crystal; symmetry; system; functional; theoretical energy band gap [eV]
NiAs-type IrSn; P63/mmc; +0.5% biaxial strain in the (11-20) plane; optB88-vdW; 0.0
YRu2SiP; I4mm, no. 107; -; HISS; 0.0
KRb3Ag4Se4; I4mm, no. 107; +5.4% shear, axes [001] and [110]; optPBE-vdW; 0.5
ScAl5N6; P-4m2, no. 115; under biaxial strain of +0.8% in the (110) plane; DD-RSH-CAM; 4.6